compound	symmetry	case	functional	calculated E_gap [eV]	experimental value
ordered Sn0.75Si0.25S2	C2	-	DFT-PBEsol	1.59	-
ZrTi2HfO8	Amm2	-	mBJ	3.41	-
alpha-Bi2Mg3	-	-	DFT-r2SCAN	0.27	Bi2Mg3 (amorphous): optical gap 0.26 eV (film, 85 K, as deposited, unannealed, optical absorption)
Zn2SiO4	Pbam	(010) surface, 14.1 Å film	DFT-PBEsol	1.94	bulk Zn2SiO4 (willemite, R-3): band gap 5.4 eV